First-principles data

Crystal & Symmetry & System & Functional & Remark & Result \\
\hline
Hf₄ScGaN₂ & P6̄m2 & +2% uniaxial strain along [1-100] & PBEsol & - & mean density of states in a window of roughly ±0.2 eV centred on E_F 0.550 states/eV per atom; strain energy 4.586 meV/atom; axial stress under uniaxial loading (tensile positive) 4.609 GPa \\
Mo₂RhNi & P4/mmm & - & HSE06 & without LO-TO splitting & highest optical phonon frequency at Γ 232 cm-1 \\
Na₂CdSiSe₄ & I4̄2m & - & vdW-DF-C09 & doubtful: it includes the strain energy of another functional's geometry & formation energy -0.72 eV atom⁻¹ \\
Ag₂GeSTe₂ & Cmc2₁ & - & PET-OMAD-S+D3(BJ) (machine-learned potential) & without LO-TO splitting & highest optical phonon frequency at Γ 340 cm-1 \\